Simulation summary

[LDA] MoSeTe, two-dimensional structure (remark: doubtful): IP = 5.79 eV
[revPBE+D3(BJ)] SbInSe2Te, two-dimensional structure, in-plane εxx = εyy = +1% (remark: doubtful): IP = 4.99 eV
[GGA-PBEsol] MgBr2 (magnesium bromide), two-dimensional structure: IP = 7.35 eV
[SCAN] TiPt2S2Se4, sheet, +2% uniaxial strain along a shortest lattice vector, other dimensions held (remark: doubtful): IP = 5.95 eV
[WC] MgCl2, sheet: IP = 8.23 eV
[PW91] MoTe2 (molybdenum telluride), two-dimensional structure, in-plane εxx = εyy = +3%: IP = 5.10 eV
[r²SCAN] GeSb2Se2Te2, two-dimensional structure, in-plane εxx = εyy = +2.4% (remark: doubtful): IP = 4.58 eV
[r²SCAN] GaS (gallium sulfide), two-dimensional structure, +0.5% in-plane uniaxial strain perpendicular to the shortest lattice vector: IP = 6.51 eV
[HSE06@PBE] CdBiS2Cl, two-dimensional structure: IP = 6.52 eV
[GGA-PBE] WS2 (tungsten sulfide), two-dimensional structure: IP = 5.71 eV
[r²SCAN] TiPtSe2Te2, sheet, +2% uniaxial strain along a shortest lattice vector (remark: doubtful): IP = 4.50 eV
[HSE06@PBE] SnSb2Te4, two-dimensional structure: IP = 5.01 eV
[GGA-PBEsol] InGe2SbS5, two-dimensional structure (remark: doubtful): IP = 6.05 eV
[GGA-PBEsol] InOCl, two-dimensional structure: IP = 7.65 eV
[GGA-PBEsol] Li4OI2, two-dimensional structure, in-plane εxx = εyy = +0.75%: IP = 5.97 eV
[HSE06@PBE] HfZrS2Se2, two-dimensional structure, in-plane εxx = εyy = +1% (remark: doubtful): IP = 6.41 eV